First-principles data

crystal & symmetry & case & functional & remark & result \\
\hline
NaTaOCl$_4$ & C2/m & isolated sheet, thickness 1 layer & r²SCAN+rVV10 & - & directional harmonic mean hole mass ⟨1/m$_h$*⟩⁻¹ 2.108 m₀ \\
Pd$_5$Ni$_7$ & - & (100)-oriented slab, t$_{film}$ ≈ 12 Å, surface ∥ parent {10-12}_hex, Ge replacing the outermost Pd & r2SCAN & - & magnetic moment per atom 0.51 μB per atom \\
Ti$_3$HfCN$_3$ & Pm-3m & neutral N-site vacancy, 32-atom supercell, elemental reference states & r²SCAN+SOC & - & defect formation enthalpy ΔH$_f$ 3.31 eV \\
Ti2CoZn & P4/mmm & (110) surface, 10.6 Å film & PBEsol & - & average DOS within approximately ±0.2 eV of the Fermi level 0.986 states/eV per atom; spin polarisation of the electronic states near the Fermi level 20.79 %; maximum site-projected spin moment 0.818 Bohr magnetons \\
BeZn3Te4 & P-43m & Cd substituting for Zn, 1 in 12 & SevenNet-0 (machine-learned potential) & - & substitution energy E$_{sub}$ 0.09 eV \\
YCoGe$_2$ (100) & Cmcm & film 6.1 angstroms in thickness & HSE06 & - & average DOS within approximately ±0.2 eV of the Fermi level 0.515 states/eV per atom \\
Al$_2$S$_2$Se & C2/m & - & r²SCAN+D3(BJ) & - & electron effective mass 0.58 m₀ \\
LaInOSe$_2$ & Aem2 & neutral La-site vacancy, 30-atom supercell, elemental reference states & PBEsol & doubtful & defect formation enthalpy ΔH$_f$ 10.68 eV \\
PtSnTe & Pca21 & (100) surface, 9.7 Å film & r²SCAN+SOC & - & average DOS within approximately ±0.2 eV of the Fermi level 0.306 states/eV per atom \\
CaPt2AlSi & P4/nmm & neutral C interstitial, 30-atom cell & r2SCAN & - & largest displacement of a host atom 0.461 Å \\
ScCo$_4$Sn$_2$Ge$_4$ & I-42m & - & r²SCAN+rVV10 & - & cell volume per atom 15.7 Å³/atom \\
MgSc3In2 & P-3m1 & (10-10) surface, 12.9 Å film & r2SCAN & - & calculated band-gap energy 0.00 eV \\
La$_2$RhGa (010) & P2$_1$/m & film 5.9 angstroms in thickness & r2SCAN & - & average DOS within approximately ±0.2 eV of the Fermi level 0.845 states/eV per atom \\
SrIn5 & P6/mmm & (10-10) surface, 13.4 Å film & LDA & - & average DOS within approximately ±0.2 eV of the Fermi level 0.670 states/eV per atom \\
In$_5$GaTe$_4$Se$_2$ & P3m1 & Si substitutional on In (site 4 of 5), 1 out of 15 & PET-OMat-S (machine-learned potential) & - & substitution energy E$_{sub}$ 1.17 eV \\
BaLa$_2$Co (10-10) & P-3m1 & film 10.5 angstroms in thickness & AM05 & - & electron work function 1.18 eV \\
Sc$_4$GeCBi & P2$_1$/m & Cd substitutional on Bi, 1 out of 4 & r2SCAN & - & cell length a 6.237 Å; b lattice parameter 6.246 Å; lattice parameter c 7.935 Å; average bond length at the dopant site (9 nearest neighbors) 3.006 Å; relative change in mean atomic volume -0.517 % \\
LaPtAs & P6$_3$/mmc & Zn substitutional on As, 1 out of 12 & r2SCAN & - & average DOS within approximately ±0.4 eV of the Fermi level 0.310 states/eV per atom \\
MgZn$_2$S$_3$ (100) & I-4m2 & film 3.8 angstroms in thickness & AM05 & - & ionization energy 6.29 eV \\
InAl$_4$P$_4$As & Imm2 & neutral P-site vacancy (site 2 of 4), calculated in a cell of 30 atoms & r²SCAN+D3(BJ) & - & calculated widest DOS gap near the Fermi level E$_F$ 0.383 eV \\
AgSbS & Pnma & P substitutional on S, 1 out of 8 & PBEsol & - & substitution energy E$_{sub}$ 0.86 eV \\
Li2TeF6 & P-31m & - & LDA & - & average ε$_∞$ 2.747; isotropically averaged refractive index n(λ → ∞) 1.657; birefringence (n$_e$ − n$_o$) 0.004 \\
Hf3Te2 & I4/mmm & S substituting for Te, 25% S & r²SCAN+D3(BJ) & - & cell length a 3.613 Å; lattice parameter c 18.14 Å; average bond length at the dopant site (5 nearest neighbors) 2.664 Å; relative change in mean atomic volume -4.052 % \\
anti-CdCl2-type Y$_2$C (11-20) & - & film 10.7 angstroms in thickness & r2SCAN & - & surface energy 1.38 J/m² \\